Compound	System	Functional	Remark	Onset of the O K-edge absorption (where the cross-section reaches 0.25 Mb) [eV]	Centroid of the O K-edge absorption (over 528 to 548 eV) [eV]	Peak energy of the O K-edge absorption (1st of 3 peaks) [eV]	Peak energy of the O K-edge absorption (2nd of 3 peaks) [eV]	Peak energy of the O K-edge absorption (3rd of 3 peaks) [eV]
amorphous InGaZnO4 quenched at 270 K/ps	O atom (neighbours Ga at 1.86 Å (which has 4 O), Zn at 1.96 Å (4 O), In at 2.31 Å (6 O), In at 2.35 Å (5 O)), pristine structure from quench run 3, 1 eV line broadening, absolute energy scale set by the measured peak of ZnO	r2SCAN with a full core hole	such values missed their lab check; a learned potential made the glass	532.23	538.28	535.5	541.7	546.0